CaYPt2 (space group P4/mmm) by PBEsol (remark: without LO-TO splitting) → highest-frequency Γ mode without LO–TO splitting 237 1/cm
Mg₄RhNi (space group I422) by HSE12s (remark: without LO-TO splitting) → highest-frequency Γ mode without LO–TO splitting 307 1/cm